DFT results

SrO (space group P6_3/mmc), initial structure: wurtzite
functional: WC
remark: doubtful: it includes the strain energy of another functional's geometry
total energy with respect to the NaCl-type structure: 75.68 meV/atom